Calculated properties

Mg3RuRh2Sn3 [P-62m], neutral Sn-on-Mg antisite, 27-atom cell by HSE06 → density of states N(E) averaged over approximately EF ± 0.4 eV 0.327 states/eV per atom
Fe3O4 [I41/amd, no. 141], Bi replacing Fe (4-fold site), site fraction 1/12 by r2SCAN → density of states N(E) averaged over approximately EF ± 0.4 eV 0.477 states/eV per atom, DOS spin polarization near EF -99.76 %, net spin magnetization integrated over the cell 51 μB, largest single-site spin moment (m_max) 3.915 μB
TaNb2W2Si10 [Fmmm, no. 69] by vdW-DF2 → density of states N(E) averaged over approximately EF ± 0.4 eV 0.242 states/eV per atom
TiSnSe2Te2 [P2/m, no. 10] by r2SCAN+D3(BJ) → density of states N(E) averaged over approximately EF ± 0.4 eV 0.387 states/eV per atom
BaPd5 [P6/mmm], Cu substituting for Pd (8-fold site), 1 in 30 by HSE06 → density of states N(E) averaged over approximately EF ± 0.4 eV 0.598 states/eV per atom
Ca2Cu3InGa4 [P-4m2], Ge substituting for In, 1 in 4 by r2SCAN+rVV10 → density of states N(E) averaged over approximately EF ± 0.4 eV 0.351 states/eV per atom
Ti6NO [P-31c, no. 163], neutral B interstitial, calculated in a cell of 64 atoms by HSE12s → density of states N(E) averaged over approximately EF ± 0.4 eV 0.401 states/eV per atom
Pt4Pd3Al [I4/mmm], neutral Al-on-Pd antisite (next to 4 Pd and 8 Pt), 32-atom cell by PBEsol → density of states N(E) averaged over approximately EF ± 0.4 eV 0.836 states/eV per atom
Nb2W2S7Te [P3m1] by HSE12s → density of states N(E) averaged over approximately EF ± 0.4 eV 0.398 states/eV per atom
NbPt9Ga2 [P4/mmm], Ge substituting for Ga, 1 in 4 by HSE06 → density of states N(E) averaged over approximately EF ± 0.4 eV 0.275 states/eV per atom
Nb3S4 [P63/m, no. 176], Co replacing Nb, site fraction 1/12 by PBEsol → density of states N(E) averaged over approximately EF ± 0.4 eV 0.435 states/eV per atom, DOS spin polarization near EF -8.85 %, net spin magnetization integrated over the cell 1.45 μB, largest single-site spin moment (m_max) 1.302 μB
BaCa3Ir [R-3m], K substituting for Ba, 1 in 7 by r2SCAN → density of states N(E) averaged over approximately EF ± 0.4 eV 0.700 states/eV per atom